We ran DFT (r2SCAN) on a sheet of SSe₃SnZr (+1% in-plane uniaxial strain perpendicular to the shortest lattice vector) and found that its calculated smallest direct gap is 0.911 eV.
When InGa₃Al₂N₆ (indium gallium aluminum nitride) (space group No. 21) (-2% isotropic strain within the (001) plane) is calculated with DFT (r2SCAN), the lowest optical phonon at the zone centre (negative if imaginary) is 152.8 cm⁻¹, the mean electronic relative permittivity is 5.239 and the long-wavelength refractive index (mean over directions) is 2.289.